DFT results

orthorhombic Sr2PtAs2 (Immm, orthorhombic) | r²SCAN | B0: 62 GPa